Formula	Space group	Case	experiment	Functional	Remark	Result
MnMgSe2	P4/nmm	2/2 SL	-	DFT (r2SCAN)	not the ground state	volumetric mass density 4.822 g cm⁻³; average nearest-neighbor distance 2.729 angstrom; cell parameter a 3.864 angstrom; cell parameter along the c axis 10.94 angstrom; average nearest-neighbor distance around Mg (CN = 6) 2.735 angstrom; average nearest-neighbor distance around Mn (CN = 6) 2.732 angstrom
SnSeS	P3m1	4/4 SL	-	PET-MAD-S 1.6+D3(BJ) (machine-learned potential)	-	V/N 24.4 Å3/atom
AlRbAs	C2/m	-	-	DFT (r2SCAN)	-	directional harmonic mean hole mass ⟨1/m_h*⟩⁻¹ 0.437 m_0
VHf4	C2/m	-	-	DFT (PBEsol)	-	V/N 20.0 Å3/atom
ZrTiMn2Co2	P-4m2	2 + 2 superlattice	-	PBEsol+SOC	-	DOS within ~0.4 eV of E_F 1.298 states/eV per atom; largest atomic spin magnetic moment 0.932 Bohr magnetons; maximum on-site orbital magnetic moment (absolute value) 0.033 Bohr magnetons
InAlTi2N	P2/m	1/1 SL	-	PBEsol+DMFT	-	theoretical E_g 0.00 eV
Cu6PtNi	P4/nmm	2/2 SL	-	DFT (r2SCAN)	-	E_f -0.06 eV atom⁻¹
RhCoBaAs2	I-4m2	-	-	DFT (r2SCAN)	-	volumetric mass density 7.303 g cm⁻³; average nearest-neighbor distance 2.589 angstrom; cell parameter a 3.952 angstrom; cell parameter along the c axis 13.07 angstrom; average nearest-neighbor distance around As (CN = 4) 2.388 angstrom
Sc6In2CN	P4/mmm	1 + 1 superlattice	-	SCAN	-	DOS within ~0.4 eV of E_F 0.364 states/eV per atom
In2Ag2SeSTe2	R3m	1/1 SL	-	DFT (LDA)	-	DOS within ~0.4 eV of E_F 0.318 states/eV per atom
SrPtSi2Ge	I4mm	-	-	DFT (r2SCAN)	-	DOS within ~0.4 eV of E_F 0.280 states/eV per atom
InBiTe2	R-3m	-	-	BLYP	-	E_f -0.32 eV atom⁻¹
Fe2MnGe	P4/mmm	-	-	PBEsol+DMFT	-	largest long-lived d-shell local moment in the paramagnetic state 2.377 Bohr magnetons; largest equal-time local magnetic moment of any d shell 2.870 Bohr magnetons
NaNbO3 (sodium niobate)	Pm-3m	-	band gap = 3.29 eV (cubic perovskite)	hybrid DFT (HSE06)	-	theoretical E_g 3.00 eV
K2ScInO4	P-3m1	1 + 1 superlattice	-	DFT (r2SCAN)	-	theoretical E_g 3.29 eV
SnPb3Se2Te2	Cm	-	-	PBE0	-	median of the optical transition energies 3.285 eV
Li2RbTlTeSe	Pm	2/2 SL	-	MACE-MPA-0 (machine-learned potential)	-	isotropic shear modulus μ (Hill approximation) 6.06 GPa; Hill Young's modulus E_H 16.33 GPa; Poisson's ratio (Hill) 0.346; longitudinal wave velocity of the polycrystalline aggregate 2.307 km s⁻¹; transverse elastic wave velocity in the polycrystal 1.119 km s⁻¹; θ_D from the mean sound velocity 121.6 K
powellite (calcium molybdate)	-	-	formation enthalpy = -1546.8 kJ/mol (298 K)	MS2	doubtful: it includes the strain energy of another functional's geometry	E_f -2.55 eV atom⁻¹
In4AuAg	P-3m1	2/2 SL	-	hybrid DFT (HSE06)	-	V/N 22.9 Å3/atom
ZrSiO4 (zirconium silicate)	I4_1/amd	-	-	hybrid DFT (HSE06)	doubtful	electron effective mass 3.15 m_0
InScTeSe	Pm	1/1 SL	-	SG4	-	V/N 26.3 Å3/atom
MoWCr10	Pmma	2 + 2 superlattice	-	DFT (PBEsol)	-	V/N 11.9 Å3/atom
CoPt3Fe2	P4/mmm	-	-	PET-OMat-S (machine-learned potential)	-	V/N 13.8 Å3/atom
CsRbKCu3AsP	R3m	2 + 2 superlattice	-	DFT (LDA)	doubtful: it includes the strain energy of another functional's geometry	E_f -0.22 eV atom⁻¹
AgPdY2	Fm-3m	-	-	DFT (r2SCAN)	-	cell parameter a 7.123 angstrom; volumetric mass density 7.208 g cm⁻³; average nearest-neighbor distance 3.084 angstrom; average nearest-neighbor distance around Pd (CN = 8) 3.084 angstrom
NbTe2 (niobium ditelluride)	P-6m2	-	-	rVV10	-	DOS within ~0.4 eV of E_F 0.814 states/eV per atom
InAlMn2	P4/mmm	-	-	DFT (LDA)	-	magnetization M 1.33 μB/atom
MgZnC	P3m1	3 + 3 superlattice	-	DFT (PBEsol)	-	V/N 12.2 Å3/atom
CuCo4Ta	F-43m	-	-	SCAN	-	magnetization M 0.92 μB/atom
YScTi4Co2	Pm	1 + 1 superlattice	-	DFT (r2SCAN)	-	DOS within ~0.4 eV of E_F 1.196 states/eV per atom
GaAlZnCoSc4	R3m	1/1 SL	-	DFT (PBEsol)	-	V/N 17.5 Å3/atom
CoScC2	Amm2	-	-	MACE-MPA-0 (machine-learned potential)	-	V/N 10.5 Å3/atom